Calculated properties

At the transition-state theory on rev-vdW-DF2//r²SCAN+rVV10 level, the reaction Ru(tmm)(CO)3 → C7H5O3Ru* + H* (by C-H scission; Ru(tmm)(CO)3 = tricarbonyl(trimethylenemethane)ruthenium) at a full inhibitor layer of diethyl disulfide (bound by Et2S2 → 2 C2H5S*; 2.5 per nm²) on Ru (0001), bare (1.57 nm² surface unit cell, gas-phase pressure of 10 Pa) (remark: not checked against measurements; an unconfirmed saddle; assumes that the H is carried off; the inhibitors move aside, over an unknown barrier; with estimated vibrations) shows a log10 of the net turnover frequency in s⁻¹ at 150 °C, neglecting competing reactions of -9.8, a log10 of the net turnover frequency in s⁻¹ at 250 °C, neglecting competing reactions of -8.2 and a log10 of the net turnover frequency in s⁻¹ at 350 °C, neglecting competing reactions of -7.0.

At the transition-state theory on rev-vdW-DF2//r²SCAN+rVV10 level, the reaction MoO2Cl2 → MoO2Cl* + Cl* at a full inhibitor layer of butylphosphonic acid (bound by BuPO3H2 → PC4H10O3* + ½ H2; 5.4 per nm²) on Co (0001), bare (1.47 nm² surface unit cell, gas-phase pressure of 10 Pa) (remark: not checked against measurements; from a constrained structure, not a true saddle; the inhibitors move aside, over an unknown barrier; the product can fall back, so it assumes a further step that takes 1 s; the top may be a constrained point on the way into the layer; with estimated vibrations) shows a log10 of the net turnover frequency in s⁻¹ at 250 °C, neglecting competing reactions of -33.8, a log10 of the net turnover frequency in s⁻¹ at 400 °C, neglecting competing reactions of -27.6 and a log10 of the net turnover frequency in s⁻¹ at 550 °C, neglecting competing reactions of -25.0.

According to transition-state theory on r²SCAN+rVV10, the reaction Hf(NMe2)4 → HfC8H24N4(H)* (in which the surface's O-H bond parts, with what it took from the surface in brackets; Hf(NMe2)4 = tetrakis(dimethylamido)hafnium) at a full inhibitor layer of phenylphosphonic acid (bound by PhPO3H2 + OH* → PC6H5O3* + H* + H2O; 3.3 per nm²) on amorphous HfO2 with 6.7 OH per nm² (1.19 nm² cell, gas at 10 Pa) (remark: not checked against measurements; one patch of a glass that a learned potential made; the product can fall back, so it assumes a further step that takes 1 s; with estimated vibrations) has a log10 of the net turnover frequency in s⁻¹ at 150 °C, neglecting competing reactions of -17.1, a log10 of the net turnover frequency in s⁻¹ at 250 °C, neglecting competing reactions of -17.8 and a log10 of the net turnover frequency in s⁻¹ at 350 °C, neglecting competing reactions of -18.3.

According to transition-state theory on r²SCAN+rVV10, the reaction [C2H5S]* + Ru(tmm)(CO)3 → [C2H5S]Ru(tmm)(CO)2* + CO (Ru(tmm)(CO)3 = tricarbonyl(trimethylenemethane)ruthenium) at a full inhibitor layer of diethyl sulfide (bound by Et2S → C2H5S* + C2H5*; 2.2 per nm²), less one molecule per cell, on clean (100) surface of TiN (1.78 nm² surface unit cell, gas-phase pressure of 10 Pa) (remark: not checked against measurements; a spectator ligand has slipped on or left its metal; an unconfirmed saddle; the separated products may be too high; the top may be a constrained point on the way into the layer; with estimated vibrations) has a log10 of the net turnover frequency in s⁻¹ at 150 °C, neglecting competing reactions of -8.0, a log10 of the net turnover frequency in s⁻¹ at 250 °C, neglecting competing reactions of -6.9 and a log10 of the net turnover frequency in s⁻¹ at 350 °C, neglecting competing reactions of -6.2.

According to transition-state theory on rev-vdW-DF2//r²SCAN+rVV10, the reaction O-H* + HfCl4 → O-HfCl3* + HCl at a full inhibitor layer of acetic acid (bound by AcOH + OH* → C2H3O2* + H2O; 4.5 per nm²), less one molecule per cell, on hydroxylated monoclinic ZrO₂ (1̄11) surface with a bridging OH density of 4.5 nm⁻² (1.33 nm² surface unit cell, gas-phase pressure of 10 Pa) (remark: not checked against measurements; with estimated vibrations) has a log10 of the net turnover frequency in s⁻¹ at 150 °C, neglecting competing reactions of 3.9, a log10 of the net turnover frequency in s⁻¹ at 250 °C, neglecting competing reactions of 4.1 and a log10 of the net turnover frequency in s⁻¹ at 350 °C, neglecting competing reactions of 4.1.

According to transition-state theory on ωB97M-V//r²SCAN+rVV10, the reaction Ru(CO)3(chd·H)* + H2 → Ru(CO)2(chd·H)(H2)* + CO on amorphous TiO2 with 4.1 OH per nm², carrying the product of O-H* + Ru(chd)(CO)3 → O-Ru(CO)3(chd·H)* (1.46 nm² surface unit cell, gas-phase pressure of 10 Pa) (remark: not checked against measurements; a lower path may exist; one patch of a glass that a learned potential made; the ligand could probably leave far faster unaided; with estimated vibrations) has a log10 of the net turnover frequency in s⁻¹ at 150 °C, neglecting competing reactions of -13.3, a log10 of the net turnover frequency in s⁻¹ at 250 °C, neglecting competing reactions of -10.1, a log10 of the net turnover frequency in s⁻¹ at 350 °C, neglecting competing reactions of -7.9 and a log10 of the net turnover frequency in s⁻¹ at 450 °C, neglecting competing reactions of -6.4.

At the transition-state theory on rev-vdW-DF2//r²SCAN+rVV10 level, the reaction [C8H18O3P]* + Mo(CO)6 → [C8H18O3P]Mo(CO)5* + CO at a full inhibitor layer of octylphosphonic acid (bound by OctPO3H2 + NH2* → PC8H18O3* + NH3; 4.3 per nm²) on a-Si₃N₄ slab terminated by NH₂ (4.3 nm⁻²) and NH (4.3 nm⁻²) (1.16 nm² surface unit cell, gas-phase pressure of 10 Pa) (remark: not checked against measurements; from a constrained structure, not a true saddle; its edge-sharing tetrahedra may be unusually reactive; one patch of a glass that a learned potential made; the final products' energy is unknown; the slab has a lower form; with estimated vibrations) shows a log10 of the net turnover frequency in s⁻¹ at 150 °C, neglecting competing reactions of -52.6, a log10 of the net turnover frequency in s⁻¹ at 250 °C, neglecting competing reactions of -42.6 and a log10 of the net turnover frequency in s⁻¹ at 350 °C, neglecting competing reactions of -35.8.

At the transition-state theory on HSE06-D3(BJ)//r²SCAN+rVV10 level, the reaction MoO2Cl2 → MoO2Cl* + Cl* at a full inhibitor layer of aniline (bound by aniline + OH* → C6H6N* + H2O; 4.9 per nm²), less one molecule per cell, on hydroxylated wurtzite ZnO(0001), with 5.6 bridging OH per nm² (1.44 nm² cell, gas at 10 Pa) (remark: not checked against measurements; from a constrained structure, not a true saddle; in the adsorbed product the ligand only bridges to the surface; other bonds change too; the polar slab has an unscreened field; the product can fall back, so it assumes a further step that takes 1 s; the top may be a constrained point on the way into the layer; the top of the way in, as none of the reaction's own was located; with estimated vibrations) shows a log10 of the net turnover frequency in s⁻¹ at 250 °C, neglecting competing reactions of -0.8, a log10 of the net turnover frequency in s⁻¹ at 400 °C, neglecting competing reactions of -2.7 and a log10 of the net turnover frequency in s⁻¹ at 550 °C, neglecting competing reactions of -4.7.

At the transition-state theory on rev-vdW-DF2//r²SCAN+rVV10 level, the reaction C2H5S2* → C2H5S* + S* at a full inhibitor layer of 1,2-ethanedithiol (bound by ethanedithiol → C2H5S2* + ½ H2; 6.1 per nm²) on Cu (111), bare (1.48 nm² of surface per supercell) (remark: r2SCAN+rVV10 missed its lab check on layers' densities and losses; a surface atom is also pulled from its site; the product can fall back, so it assumes a further step that takes 1 s; the products may lie far above their lowest places; with estimated vibrations) shows a log10 of the net turnover frequency in s⁻¹ at 150 °C, neglecting competing reactions of -7.4, a log10 of the net turnover frequency in s⁻¹ at 250 °C, neglecting competing reactions of -6.0, a log10 of the net turnover frequency in s⁻¹ at 350 °C, neglecting competing reactions of -5.1 and a log10 of the net turnover frequency in s⁻¹ at 450 °C, neglecting competing reactions of -4.4.

At the transition-state theory on HSE06-D3(BJ)//r²SCAN+rVV10 level, the reaction Si2H6 → SiH2(SiH3)* + H* on H-passivated Ge(100)-2×1 with each dimer atom bonded to one H (1.28 nm² surface unit cell, gas-phase pressure of 10 Pa) (remark: r2SCAN+rVV10 missed its lab check on sticking probabilities; with estimated vibrations) shows a log10 of the net turnover frequency in s⁻¹ at 150 °C, neglecting competing reactions of -15.9, a log10 of the net turnover frequency in s⁻¹ at 250 °C, neglecting competing reactions of -12.5, a log10 of the net turnover frequency in s⁻¹ at 350 °C, neglecting competing reactions of -10.2 and a log10 of the net turnover frequency in s⁻¹ at 450 °C, neglecting competing reactions of -8.7.

At the transition-state theory on optB88-vdW//r²SCAN+rVV10 level, the reaction O-H* + HfCl4 → O-HfCl3* + HCl at a full inhibitor layer of (dimethylamino)trimethylsilane (bound by SiMe3(NMe2) → SiC3H9* + C2H6N*; 0.7 per nm²) on dried amorphous SiO2, with strained, exposed Si and 1.4 free OH per nm² (1.45 nm² cell, gas at 10 Pa) (remark: not checked against measurements; one patch of a glass that a learned potential made; the slab has a lower form; with estimated vibrations) shows a log10 of the net turnover frequency in s⁻¹ at 150 °C, neglecting competing reactions of 4.1, a log10 of the net turnover frequency in s⁻¹ at 250 °C, neglecting competing reactions of 3.9 and a log10 of the net turnover frequency in s⁻¹ at 350 °C, neglecting competing reactions of 3.4.

According to transition-state theory on r²SCAN+rVV10, the reaction WF6 → WF5* + F* at a full inhibitor layer of acetic acid (bound by AcOH → C2H3O2* + ½ H2; 7.4 per nm²), less one molecule per cell, on W (110), bare (1.48 nm² surface unit cell, gas-phase pressure of 10 Pa) (remark: not checked against measurements; from a constrained structure, not a true saddle; the adsorbed precursor is ionized, so this holds only at about one per cell; the inhibitors move aside, over an unknown barrier; the product can fall back, so it assumes a further step that takes 1 s; with estimated vibrations) has a log10 of the net turnover frequency in s⁻¹ at 250 °C, neglecting competing reactions of -12.3, a log10 of the net turnover frequency in s⁻¹ at 400 °C, neglecting competing reactions of -12.4 and a log10 of the net turnover frequency in s⁻¹ at 550 °C, neglecting competing reactions of -12.4.

At the transition-state theory on r²SCAN+rVV10 level, the reaction Ru(tmm)(CO)3 → C7H5O3Ru* + H* (by C-H scission; Ru(tmm)(CO)3 = tricarbonyl(trimethylenemethane)ruthenium) at a full inhibitor layer of aniline (bound by aniline → C6H6N* + ½ H2; 3.0 per nm²), less one molecule per cell, on Rh (111), bare (0.99 nm² surface unit cell, gas-phase pressure of 10 Pa) (remark: not checked against measurements; assumes that the H is carried off; r2SCAN+rVV10's magnetism here may be an artefact; with estimated vibrations) shows a log10 of the net turnover frequency in s⁻¹ at 150 °C, neglecting competing reactions of 1.3, a log10 of the net turnover frequency in s⁻¹ at 250 °C, neglecting competing reactions of 0.6 and a log10 of the net turnover frequency in s⁻¹ at 350 °C, neglecting competing reactions of 0.1.

At the transition-state theory on r²SCAN+rVV10 level, the reaction MoCl5 → MoCl5* (in which the surface's Si-Si bond parts) on (NH₂ + H)/Si(100)-(2×1) (1 NH₂ and 1 H per dimer, all NH₂ on the same side of the row) (1.18 nm² surface unit cell, gas-phase pressure of 10 Pa) (remark: this method missed its lab check on sticking probabilities; includes a rearrangement of the surface; other bonds change too; the adsorbed molecule has a nearly broken bond; the product can fall back, so it assumes a further step that takes 1 s; with estimated vibrations) shows a log10 of the net turnover frequency in s⁻¹ at 150 °C, neglecting competing reactions of -7.8, a log10 of the net turnover frequency in s⁻¹ at 250 °C, neglecting competing reactions of -6.4, a log10 of the net turnover frequency in s⁻¹ at 350 °C, neglecting competing reactions of -5.6 and a log10 of the net turnover frequency in s⁻¹ at 450 °C, neglecting competing reactions of -5.0.

According to transition-state theory on rev-vdW-DF2//r²SCAN+rVV10, the reaction [C4H9S]* + HfCl4 → Cl* + [C4H9S]HfCl3 at a full inhibitor layer of butanethiol (bound by BuSH + OH* → C4H9S* + H2O; 3.8 per nm²), less one molecule per cell, on disordered RuO₂ adlayer on Ru(0001) with surface OH coverage of 3.8 per nm² (model of native RuOx on Ru) (1.57 nm² surface unit cell, gas-phase pressure of 10 Pa) (remark: not checked against measurements; from a constrained structure, not a true saddle; its electronic state is in doubt; one patch of a glass that a learned potential made; the reference layer relaxed to a lower form; the separated products may be too high; with estimated vibrations) has a log10 of the net turnover frequency in s⁻¹ at 150 °C, neglecting competing reactions of -12.1, a log10 of the net turnover frequency in s⁻¹ at 250 °C, neglecting competing reactions of -7.5 and a log10 of the net turnover frequency in s⁻¹ at 350 °C, neglecting competing reactions of -5.3.

According to transition-state theory on rev-vdW-DF2//r²SCAN+rVV10, the reaction Mo(NtBu)2(NMe2)* + H2 → MoH(NtBu)(NHtBu)(NMe2)* on a-Ta₂O₅ (4.7 OH/nm²) after the reaction O-H* + Mo(NtBu)2(NMe2)2 → O-Mo(NtBu)2(NMe2)* + HNMe2 (1.27 nm² surface unit cell, gas-phase pressure of 10 Pa) (remark: not checked against measurements; one patch of a glass that a learned potential made; the product can fall back, so it assumes a further step that takes 1 s; the reference surface relaxed to a lower form; the slab has a lower form; with estimated vibrations) has a log10 of the net turnover frequency in s⁻¹ at 150 °C, neglecting competing reactions of -14.9, a log10 of the net turnover frequency in s⁻¹ at 250 °C, neglecting competing reactions of -12.4, a log10 of the net turnover frequency in s⁻¹ at 350 °C, neglecting competing reactions of -12.2 and a log10 of the net turnover frequency in s⁻¹ at 450 °C, neglecting competing reactions of -12.2.

According to transition-state theory on r²SCAN+rVV10, the reaction MoO2Cl2 → MoOCl2* + O* at a full inhibitor layer of butanethiol (bound by BuSH → C4H9S* + ½ H2; 5.9 per nm²), less one molecule per cell, on Mo (110), bare (1.54 nm² surface unit cell, gas-phase pressure of 10 Pa) (remark: not checked against measurements; from a constrained structure, not a true saddle; the adsorbed precursor is ionized, so this holds only at about one per cell; the top may be a constrained point on the way into the layer; with estimated vibrations) has a log10 of the net turnover frequency in s⁻¹ at 250 °C, neglecting competing reactions of 4.2, a log10 of the net turnover frequency in s⁻¹ at 400 °C, neglecting competing reactions of 4.0 and a log10 of the net turnover frequency in s⁻¹ at 550 °C, neglecting competing reactions of 3.4.

At the transition-state theory on optB88-vdW//r²SCAN+rVV10 level, the reaction O-H* + MoCl5 → O-MoCl4* + HCl at a full inhibitor layer of octylphosphonic acid (bound by OctPO3H2 → OctPO3H2*; 4.5 per nm²), less one molecule per cell, on OH-terminated amorphous Al₂O₃ (7.2 OH nm⁻²) (1.11 nm² surface unit cell, gas-phase pressure of 10 Pa) (remark: not checked against measurements; a product has no bond to the surface, and might desorb; a surface atom is drawn up, over an unknown barrier; from a constrained structure, not a true saddle; one patch of a glass that a learned potential made; the reference layer relaxed to a lower form; the slab has a lower form; the true top may be higher; with estimated vibrations) shows a log10 of the net turnover frequency in s⁻¹ at 250 °C, neglecting competing reactions of -4.1, a log10 of the net turnover frequency in s⁻¹ at 400 °C, neglecting competing reactions of -3.7 and a log10 of the net turnover frequency in s⁻¹ at 550 °C, neglecting competing reactions of -3.4.

According to transition-state theory on rev-vdW-DF2//r²SCAN+rVV10, the reaction O-H* + MoO2Cl2 → O-MoO2Cl* + HCl on GaN(0001) with 3/4 ML OH and 1/4 ML H₂O on the top-layer Ga atoms (1.05 nm² surface unit cell, gas-phase pressure of 10 Pa) (remark: this method missed its lab check on sticking probabilities; a lower path may exist; includes a rearrangement of the surface; other bonds change too; the polar slab has an unscreened field; the slab has a lower form) has a log10 of the net turnover frequency in s⁻¹ at 150 °C, neglecting competing reactions of -0.5, a log10 of the net turnover frequency in s⁻¹ at 250 °C, neglecting competing reactions of -1.0, a log10 of the net turnover frequency in s⁻¹ at 350 °C, neglecting competing reactions of -1.3 and a log10 of the net turnover frequency in s⁻¹ at 450 °C, neglecting competing reactions of -1.5.

At the transition-state theory on optB88-vdW//r²SCAN+rVV10 level, the reaction Hf(MeCp)2Me2 → Hf(MeCp)2Me* + Me* (Hf(MeCp)2Me2 = dimethylbis(methylcyclopentadienyl)hafnium) on clean (001) surface of C54-TiSi₂ (1.57 nm² surface unit cell, gas-phase pressure of 10 Pa) (remark: r2SCAN+rVV10 missed its lab check on sticking probabilities; includes a rearrangement of the surface; its electronic state is in doubt; other bonds change too; the product can fall back, so it assumes a further step that takes 1 s; the saddle may be that of another motion; the slab has a lower form) shows a log10 of the net turnover frequency in s⁻¹ at 150 °C, neglecting competing reactions of 2.0, a log10 of the net turnover frequency in s⁻¹ at 250 °C, neglecting competing reactions of 1.4, a log10 of the net turnover frequency in s⁻¹ at 350 °C, neglecting competing reactions of 0.2 and a log10 of the net turnover frequency in s⁻¹ at 450 °C, neglecting competing reactions of -1.8.

According to transition-state theory on HSE06-D3(BJ)//r²SCAN+rVV10, the reaction Si-H* + Hf(NMe2)4 → Si-NMe2* + HfH(NMe2)3 (Hf(NMe2)4 = tetrakis(dimethylamido)hafnium) on H-terminated Si₀.₅Ge₀.₅(100)-(2×1) (one H per dimer atom) (1.22 nm² surface unit cell, gas-phase pressure of 10 Pa) (remark: r2SCAN+rVV10 missed its lab check on sticking probabilities; an approximate top, which may be no true saddle; one random arrangement of the alloy; with estimated vibrations) has a log10 of the net turnover frequency in s⁻¹ at 150 °C, neglecting competing reactions of -3.8, a log10 of the net turnover frequency in s⁻¹ at 250 °C, neglecting competing reactions of -3.8, a log10 of the net turnover frequency in s⁻¹ at 350 °C, neglecting competing reactions of -3.8 and a log10 of the net turnover frequency in s⁻¹ at 450 °C, neglecting competing reactions of -3.7.

According to transition-state theory on optB88-vdW//r²SCAN+rVV10, the reaction MoO2(acac)* + H2 → MoHO2* + Hacac on amorphous MoO3 with 4.1 OH per nm² (a model of molybdenum's native oxide), carrying the product of O-H* + MoO2(acac)2 → O-MoO2(acac)* + Hacac (1.46 nm² surface unit cell, gas-phase pressure of 10 Pa) (remark: not checked against measurements; from a constrained structure, not a true saddle; one patch of a glass that a learned potential made; the precursor's own reaction is doubtful; with estimated vibrations) has a log10 of the net turnover frequency in s⁻¹ at 150 °C, neglecting competing reactions of -19.1, a log10 of the net turnover frequency in s⁻¹ at 250 °C, neglecting competing reactions of -13.9, a log10 of the net turnover frequency in s⁻¹ at 350 °C, neglecting competing reactions of -10.5 and a log10 of the net turnover frequency in s⁻¹ at 450 °C, neglecting competing reactions of -8.0.

According to transition-state theory on optB88-vdW//r²SCAN+rVV10, the reaction O-H* + HfCl4 → O-HfCl3* + HCl at a full inhibitor layer of acetylacetone (enol) (bound by Hacac + OH* → C5H7O2* + H2O; 2.8 per nm²), less one molecule per cell, on Cu2O(100) with 5.6 bridging OH per nm² (a model of copper's native oxide) (1.43 nm² cell, gas at 10 Pa) (remark: not checked against measurements; the inhibitors move aside, over an unknown barrier; with estimated vibrations) has a log10 of the net turnover frequency in s⁻¹ at 150 °C, neglecting competing reactions of -0.1, a log10 of the net turnover frequency in s⁻¹ at 250 °C, neglecting competing reactions of 2.4 and a log10 of the net turnover frequency in s⁻¹ at 350 °C, neglecting competing reactions of 3.8.

According to transition-state theory on r²SCAN+rVV10, the reaction [C6H6N]* + MoCl5 → Cl* + [C6H6N]MoCl4 at a full inhibitor layer of aniline (bound by aniline → C6H6N* + H*; 3.6 per nm²), less one molecule per cell, on bare CoSi2(111), ending in a Si-Co-Si trilayer (1.10 nm² cell, gas at 10 Pa) (remark: not checked against measurements; from a constrained structure, not a true saddle; with estimated vibrations) has a log10 of the net turnover frequency in s⁻¹ at 250 °C, neglecting competing reactions of 0.1, a log10 of the net turnover frequency in s⁻¹ at 400 °C, neglecting competing reactions of 4.0 and a log10 of the net turnover frequency in s⁻¹ at 550 °C, neglecting competing reactions of 4.0.